Computed values

Q: What does r2SCAN meta-GGA give for Ge2CN4 (Aea2) (on the lattice of Si2CN4) (remark: without LO-TO splitting)?
A: The highest optical phonon frequency at Γ is 2256 cm-1.